sapphire (Al₂O₃), nickel interstitial defect (Niᵢ), charge -1, spin 1/2, about C1 symmetry, nucleus: O with 4 Al at 1.79 to 2.15 Å, 2.72 Å from the atom with the most spin by PBEsol on HSE06 geometries (remark: this charge is never the stable one) -> isotropic ¹⁷O hyperfine coupling a -62.8 MHz, axial ¹⁷O hyperfine coupling b (A∥ = a + 2b) -2.38 MHz, quadrupole coupling eQVzz/h of ¹⁷O 1.56 MHz, net spin on the atom (in its Voronoi cell) 0.023 electrons